## HfSb₂ (space group #129)
r2SCAN results
lattice parameter along the a axis: 4.121 Å
c lattice constant: 8.556 Å

## MoN/o-Hf₀.₅Zr₀.₅O₂/MoN stack in short circuit ((001)-oriented Pca2_1 film, Mo-terminated (0001) electrodes), 8 cation planes thick, ordered alloy, NiAs-type MoN strained to fit the film, abrupt single-domain model, polarization counted from cubic fluorite, planes counted from the interface that the polarization points away from
r2SCAN+rVV10 results
remark: not checked against measurements; the electrode is strained by up to 8.1%
local cation–anion polar displacement normal to the interface at cation plane 2: 0.32 Å
local cation–anion polar displacement normal to the interface at cation plane 3: 0.33 Å
local cation–anion polar displacement normal to the interface at cation plane 4: 0.33 Å
local cation–anion polar displacement normal to the interface at cation plane 5: 0.33 Å
local cation–anion polar displacement normal to the interface at cation plane 6: 0.34 Å
local cation–anion polar displacement normal to the interface at cation plane 7: 0.33 Å

## the reaction Ti(CH3CH(CH3)O)3(NH2)* + H* → Ti(CH3CH(CH3)O)2(NH2)* + CH3CH(CH3)OH* on N/Ti-terminated TiN(100)
rev-vdW-DF2 results
remark: the saddle is only one stage's, and another may be higher; DFT didn't follow the whole path
TS Ti···O distance (bond cleavage): 3.70 Å
O-H bond length in the transition state (forming bond): 0.99 Å
transition-state imaginary-mode wavenumber with immobile slab atoms, sign dropped: 109 cm-1
Bader charge on the adsorbate in the transition state (net): -0.33 e
zero-point vibrational energy correction to the forward reaction barrier: 0.11 eV

## bare W(110), reaction [C6H5N]H* + Ta(NtBu)(NMe2)3 → [C6H5N]Ta(NtBu)(NMe2)2* + HNMe2 (Ta(NtBu)(NMe2)3 = (tert-butylimido)tris(dimethylamido)tantalum) at a full inhibitor layer of aniline (bound by aniline → C6H6N* + ½ H2; 2.0 per nm²), 1.48 nm² cell, gas at 10 Pa
transition-state theory on r2SCAN+rVV10 results
remark: not checked against measurements; with estimated vibrations
log10 of the net rate per site in s⁻¹ at 150 °C, ignoring competing reactions: -2.8
log10 of the net rate per site in s⁻¹ at 250 °C, ignoring competing reactions: -3.6
log10 of the net rate per site in s⁻¹ at 350 °C, ignoring competing reactions: -4.1

## amorphous Ga-Zn oxide (Ga:Zn = 1:1), O atom (bonded to 2 Ga and 1 Zn; 2.71 Å from the defect) at an O vacancy holding one H (charge +1; as H on metal; the missing O was bonded to 2 Ga and 2 Zn; nearest metals Zn at 1.6 Å, Zn at 1.9 Å, Ga at 3.1 Å, Zn at 3.1 Å and Ga at 3.2 Å)
r2SCAN results
remark: such values missed their lab check; a learned potential made the glass; includes a lasting rearrangement of the glass
C_Q(¹⁷O): 5.52 MHz
η (EFG): 0.32

## CCHCHC adsorbed on Mo(321)
rev-vdW-DF2 results
q_ads (Bader): -2.04 e
ΔΦ (after minus before adsorption) at one adsorbate per 1.11 nm²: -0.18 eV
highest adsorbate normal-mode frequency (harmonic approximation): 3016 cm-1

## 2H-WSe₂:Ta (P63/mmc, [Ta] = 6.7×10²⁰ cm⁻³, 4.17% of W sites), bulk layered material, ordered neutral dopants, lattice constants fixed at pristine r2SCAN+rVV10 values, SOC neglected
LAK on r2SCAN+rVV10 geometries results
remark: the same calculation in HSE06 missed its lab check
calculated shift in band-gap energy when the undoped host is given as many holes, balanced by a uniform negative background charge: 0.001 eV

## GaAs, P on the Ga site, lowest-energy structure taken separately for each charge
HSE06 results
hydrostatic strain-induced shift in formation energy for charge state q = +1 at ΔV/V = -1.5%, with EF at the valence band maximum: 17 meV
hydrostatic strain-induced shift in formation energy for charge state q = +1 at ΔV/V = +1.5%, with EF at the valence band maximum: -17 meV
strain-induced change in formation energy of the defect in charge state +1 with the Fermi level at the valence band maximum, most favourable orientation, (001) biaxial strain of -2%: 93 meV
strain-induced change in formation energy of the defect in charge state +1 with the Fermi level at the valence band maximum, most favourable orientation, (001) biaxial strain of +2%: 100 meV
formation energy at -1% strain under [110] uniaxial stress relative to the unstrained crystal, charge state +1, energetically most favourable orientation, Fermi level at the valence band maximum: 56 meV
formation energy at +1% strain under [110] uniaxial stress relative to the unstrained crystal, charge state +1, energetically most favourable orientation, Fermi level at the valence band maximum: 15 meV

## polar Pca2₁ phase of HfO₂ with 6.25 cat.% Co and compensating vacancies on 3.12% of O sites, fully relaxed Hf₃₀Co₂O₆₂ supercell, one special quasi-random structure
HSE06 on r2SCAN+rVV10 geometries results
remark: not checked against measurements
calculated band gap (counting any defect levels): 4.28 eV

## isolated neutral Ca–Cs atom pair, lowest state found, head-on (180° c.m. scattering), c.m. energies
scalar-relativistic Hartree-Fock results
remark: not checked against measurements
closest-approach distance at 1 eV: 3.276 Å
closest-approach distance at 3 eV: 2.594 Å
closest-approach distance at 10 eV: 2.032 Å
closest-approach distance at 30 eV: 1.612 Å
closest-approach distance at 100 eV: 1.206 Å
closest-approach distance at 300 eV: 0.893 Å

## gaseous Zr(CH3O)(MeCp)2(CH3), 10 Pa in 100 Pa of N2
unimolecular rate theory on PBE0-D3(BJ) results
remark: the same calculation in ωB97M-V missed its lab check on main-group rates
log10 of the total rate of unimolecular breakdown in one step, in s⁻¹, at 100 °C: -6.3
log10 of the total rate of unimolecular breakdown in one step, in s⁻¹, at 200 °C: -2.4
log10 of the total rate of unimolecular breakdown in one step, in s⁻¹, at 300 °C: 0.2
log10 of the total rate of unimolecular breakdown in one step, in s⁻¹, at 400 °C: 2.0
temperature at which the total single-step unimolecular decomposition rate constant reaches 0.01 s⁻¹: 210 °C

## Ru(Me-amd)(CO)2 adsorbed on Al-terminated RuAl(100), Me-amd: N,N'-dimethylacetamidinate
rev-vdW-DF2 results
remark: some starts fell apart, so it may be short-lived
r(Ru–N) within the adsorbate: 2.39 Å
maximum C–N bond distance in the adsorbate: 1.47 Å
maximum Ru–C bond distance in the adsorbate: 2.40 Å
d(C–C) in the adsorbate: 1.51 Å
maximum C–O bond distance in the adsorbate: 1.40 Å

## amorphous In-Ga-Zn oxide (In:Ga:Zn = 3:1:2), O atom (bonded to 3 In; 2.55 Å from the defect) at an O vacancy (charge +2; the missing O was bonded to 3 In; nearest metals In at 2.1 Å, In at 2.2 Å, In at 2.6 Å, In at 2.7 Å and Zn at 3.6 Å)
HSE06 on r2SCAN geometries results
remark: such values missed their lab check; a learned potential made the glass
C_Q(¹⁷O): 6.31 MHz

## [Hf(C₄H₃O₆)(OH)₃(H₂O)]²⁻(aq), distorted octahedral, singlet, ligand bound by 1 alcohol O and 1 carboxyl O, protonated at alcohol O; ligand, in any protonation state: L-tartrate
ωB97M-V/SMD//B3LYP-D4 with no outer waters results
Wiberg bond order from Hf to the ligand's alcohol O: 0.68
Wiberg index of the hafnium–carboxyl oxygen bond: 0.39
minimum Hf–OH Wiberg bond order: 0.70
largest Hf–hydroxide Wiberg bond order: 0.79
Wiberg bond index for Hf–O(aqua): 0.31

## additional Ru atom in porous low-k organosilicate (SiCOH) containing two CH3 groups for every three Si, charge state +2, EF at midgap, averaged over the lowest-energy site of each cell
PBEsol on r2SCAN geometries results
remark: not checked against measurements; the glass is a bond-switching model; this method may prefer other sites
solution energy referenced to bulk Ru: 7.75 eV
solution energy relative to a free Ru atom: -0.02 eV

## amorphous Si3N4 with 4.3 NH2 and 4.3 NH per nm², reaction [C2H3O2]* + HfCp(OMe)3 → OMe* + [C2H3O2]Hf(C5H5)(OMe)2 (HfCp(OMe)3 = (cyclopentadienyl)trimethoxohafnium) at a full inhibitor layer of acetic acid (bound by AcOH + NH2* → C2H3O2* + NH3; 4.3 per nm²), less one molecule per cell,, 1.16 nm² cell
r2SCAN+rVV10 results
remark: one patch of a glass that a learned potential made; the slab has a lower form
Bader charge of the reacting Si atom at the transition state: 3.16 e
Bader charge of the reacting Hf atom at the transition state: 2.56 e

## 4H-SiC (space group P63mc), Sc on Si's site next to interstitial C, 4H polytype, charge -1, Cs symmetry
PBEsol at r2SCAN's lattice results
C-C bond distance at the defect site: 1.360 Å

## bare Ru(0001), surface Ru atom (bonded to 9 Ru, and to 2 O of the adsorbate; 0.1 Å above the adsorbate-free surface's top heavy atom; one of 2 alike) beside intact adsorbed RuO4, coverage 0.99 per nm²
PBEsol ΔSCF on r2SCAN+rVV10 geometries results
remark: its lab check passed, but had no case like this; partly dissociated, with a bond stretched by over 18%; at best metastable, as a reacted form is lower
Ru 3d5/2 core-level binding energy (CLBE, Fermi-level reference, aligned to one measured peak): 280.23 eV
Ru 3d5/2 core-level shift with respect to the substrate line: 0.23 eV

## gas-phase reaction ZnCl(O2CH) → ZnHCl + CO2
ωB97M-V//PBE0-D3(BJ) results
remark: not checked against measurements
ΔH_rxn at 298 K: 49.3 kJ mol⁻¹
Gibbs energy change on reaction at 298 K and 1 bar: 10 kJ mol⁻¹
Gibbs energy change on reaction at 500 K and 1 bar: -18 kJ mol⁻¹
Gibbs energy change on reaction at 700 K and 1 bar: -46 kJ mol⁻¹

## IrCl(CO)₃ + H₂ → IrH₂Cl(CO)₃ (gas phase, oxidative addition)
ωB97M-V//ωB97X-D3(BJ) results
remark: this method missed its lab check on activation energies
activation enthalpy ΔH‡ at 298 K for the singlet pathway from isolated reactants: 41.2 kJ mol⁻¹

## Be (space group #194), brittle cleavage parallel to the (011̄2) crystallographic plane, reconstructed surfaces, 2.26 Å × 10.60 Å periodic cell, split where the atomic layer spacing is 0.44 Å
RPBE on rescaled r2SCAN geometries results
remark: not checked against measurements
relaxed work of separation W_sep for the lowest-energy structure found with r2SCAN (both surfaces combined): 3.99 J m-2

## a 5-layer stack of BN in Ab Bc Cb Ac Cb stacking, sites lettered from the bottom, anions in capitals
rev-vdW-DF2 with spin-orbit coupling results
remark: not checked against measurements
M-point conduction-band minimum (CBM) measured from the upper-surface vacuum level: -1.799 eV
layer-projected weight of the conduction band minimum (CBM) on layer 1 from the bottom: 8 %
layer-projected weight of the conduction band minimum (CBM) on layer 2 from the bottom: 38 %
layer-projected weight of the conduction band minimum (CBM) on layer 3 from the bottom: 39 %
layer-projected weight of the conduction band minimum (CBM) on layer 4 from the bottom: 12 %
layer-projected weight of the conduction band minimum (CBM) on layer 5 from the bottom: 2 %

## gas-phase ion-pair formation e⁻ + GeCl3(OSiMe3) → GeCl3⁻ + OSiMe3⁺ (rearranged) + e⁻
B2GP-PLYP-D3(BJ)//ωB97X-D3(BJ) results
remark: not checked against measurements
0 K thermochemical threshold energy: 6.65 eV

## amorphous InGaZnO₄ surface at a coverage of 6.9 OH per nm², surface Zn atom (bonded to 4 O; 2.6 Å below the adsorbate-free surface's top heavy atom) beside intact adsorbed ZnCl2, adsorbed at an areal density of 0.86/nm²
PBEsol ΔSCF on r2SCAN+rVV10 geometries results
remark: its lab check passed, but had no case like this; one small patch, and a learned potential made the glass; the surface is metastable, as it has a lower form; a bond of the surface opens
Zn 2p3/2 core-level shift with respect to the substrate line: 0.06 eV

## alpha-quartz SiO₂, Si self-interstitial, spin magnetic moments of 0 and 1 μB in charge states +2 and +1, respectively, metastable in charge state +1
DD-r2SCAN results
remark: such values missed their lab check
Eem for electron capture at q = +2 (vertical, if radiative): 2.00 eV
vertical optical ionization energy, electron to the conduction band, initial charge state +1: 5.55 eV
photon energy of vertical emission on hole capture at charge +1, if radiative: 5.03 eV
vertical photoionization energy for hole emission from charge state +2: 8.58 eV

## the aqueous cleavage of the Si-O bond of SiF3-OSiH3 (a cluster model of SiO2) by HF2⁻, 3 further explicit waters, etchant at 1 mol/L, an alternative to the lowest path found, associative path
ωB97M-V/C-PCM//B3LYP-D4 results
remark: this method missed its lab check; rough, as a constrained structure stands in for a saddle
ΔG‡ at 25 °C (maximum rise in G from the reactants or any prior minimum): 35.1 kJ mol⁻¹

## HfSiO₄ (space group #141), C on the O site
r2SCAN results
Bader charge of the C atom in charge state +6: 2.33 e
Bader charge of the C atom in charge state +4: 1.17 e
Bader charge of the C atom in charge state 0: -1.38 e
Bader charge of the C atom in charge state -1: -1.82 e
Bader charge of the C atom in charge state -2: -2.22 e

## Pb2ZrTiO6 (space group R3m), Ta on Pb's site, on the 3a site with 9 O neighbours at a mean 2.77 Å
HSE06 results
remark: this charge state isn't settled
Ta–O nearest-neighbour bond length for charge +3: 1.88 Å
displacement of Ta from the lattice site in charge state +3: 0.76 Å
Ta–O nearest-neighbour bond length for charge +2: 1.88 Å
displacement of Ta from the lattice site in charge state +2: 0.79 Å
Ta–O nearest-neighbour bond length for charge +1: 1.93 Å
displacement of Ta from the lattice site in charge state +1: 1.66 Å

## Re (space group #194), deformation-type intrinsic stacking fault (I2) on (0001)
r2SCAN results
remark: not checked against measurements
fault energy per unit area: 201 mJ/m²
unrelaxed fault energy: 208 mJ/m²

## ZrO₂ (space group #137), tetragonal structure, in tension along [001], other stresses relaxed
r2SCAN results
remark: on a k-mesh that may miss the band edges; past the first instability in r2SCAN
calculated bandgap under a tensile strain of 20%: 4.84 eV
calculated bandgap under a tensile strain of 22.5%: 4.81 eV

## 2H-MoTe2 (space group P63/mmc), Ru on Mo's site
HSE06 results
remark: less sure for a partly filled d or f shell
(0/+) level relative to the valence band maximum: 0.41 eV
(0/+) level's depth below the conduction band minimum: 0.80 eV

## hydrogen atom transfer from adsorbed AlH(N(CH₃)₃) to the Ir(111) surface leaving adsorbed Al(N(CH₃)₃)
harmonic transition-state theory on optB88-vdW//rev-vdW-DF2 results
remark: the same calculation in rev-vdW-DF2 missed its lab check on barriers; a bond is so stretched that an adsorbate may be little more than its pieces
log₁₀ of the forward rate constant kf (s⁻¹) at 200 °C: 11.9
log₁₀ of the forward rate constant kf (s⁻¹) at 300 °C: 12.2
log₁₀ of the forward rate constant kf (s⁻¹) at 400 °C: 12.4